Calculated properties

We ran r²SCAN+SOC on a neutral missing Hf atom (17-fold site) in Hf₃Cu₆Ga₅ in C2/m (28-atom supercell, referenced to the pure elements) (remark: doubtful: it includes the strain energy of another functional's geometry) and found that its E_form is 3.02 eV.

We ran HSE06 on a neutral missing B atom in UFe₃B₂ in P6/mmm (36-atom supercell, referenced to the pure elements) (remark: doubtful: it includes the strain energy of another functional's geometry) and found that its E_form is 3.88 eV.

We ran r2SCAN on a neutral Cu-on-Au antisite (site 1 of 2) in Au3Cu5Sn8 in P-3m1 (48-atom cell, from the pure elements) and found that its E_form is 0.47 eV.

We ran HSE06 on a neutral Zr antisite on the Mg site in MgZrAuAg in F-43m (32-atom supercell, referenced to the pure elements) (remark: doubtful: it includes the strain energy of another functional's geometry) and found that its E_form is 1.14 eV.

When a neutral missing Y atom in Y₂RuCoSi₂ in P-4m2 (24-atom supercell, referenced to the pure elements) is calculated with HSE06 (remark: doubtful: it includes the strain energy of another functional's geometry), the E_form is 3.78 eV.

We ran HSE06 on a neutral missing Al atom (5-fold site) in La₂Pt₄GaAl₃ in P-4m2 (40-atom supercell, referenced to the pure elements) (remark: doubtful: it includes the strain energy of another functional's geometry) and found that its E_form is 2.35 eV.

When a neutral Mg vacancy in MgRh2Si in Cmcm (24-atom cell, from the pure elements) is calculated with rev-vdW-DF2 (remark: doubtful: it includes the strain energy of another functional's geometry), the E_form is 2.73 eV.

We ran HSE06 on a neutral Cl interstitial in cotunnite-type EuCl₂ (Eu-rich environment, 24 atoms per supercell) (remark: doubtful: it includes the strain energy of another functional's geometry) and found that its E_form is 5.19 eV.

When a neutral missing Se atom (site 1 of 3) in PtNb₂Se₆ in C2/m (27-atom supercell, referenced to the pure elements) is calculated with r2SCAN (remark: doubtful: it includes the strain energy of another functional's geometry), the E_form is 2.68 eV.

We ran HSE06 on a neutral missing Rh atom in La₃Rh₂ in R-3 (Rh-rich environment, 30 atoms per supercell) (remark: doubtful: it includes the strain energy of another functional's geometry) and found that its E_form is 1.89 eV.

We ran GAM on a neutral Pd antisite on the Te site in a sheet of PtPd₂Te₃Se₃ (36-atom supercell, referenced to the pure elements) (remark: doubtful: it includes the strain energy of another functional's geometry) and found that its E_form is 0.58 eV.

When a neutral Ba interstitial in BaMg₆Zn₄ in P-6m2 (33-atom supercell, referenced to the pure elements) is calculated with r²SCAN+D3(BJ) (remark: doubtful: it includes the strain energy of another functional's geometry), the E_form is 2.04 eV.

When a neutral Sn antisite on the In site (next to 2 In and 10 Sn) in In₃Sn₅ in Pmmm (Sn-rich environment, 32 atoms per supercell) is calculated with PBEsol, the E_form is 0.04 eV.

When a neutral missing Ge atom (next to 3 Mo, 5 Si and 2 W) in WMo₂Ge₃Si₃ in Cm (27-atom supercell, referenced to the pure elements) is calculated with MS1 (remark: doubtful: it includes the strain energy of another functional's geometry), the E_form is 2.78 eV.

We ran TM on a neutral Hg antisite on the Se site in Na₂HgSe₂ in I4/mmm (25-atom supercell, referenced to the pure elements) (remark: doubtful: it includes the strain energy of another functional's geometry) and found that its E_form is 1.78 eV.

When a neutral Ga antisite on the Se site (site 2 of 4) in In₃GaSe₂S₂ in P3m1 (48-atom supercell, referenced to the pure elements) is calculated with PET-OMat-S (machine-learned potential) (remark: doubtful: it includes the strain energy of another functional's geometry), the E_form is 2.15 eV.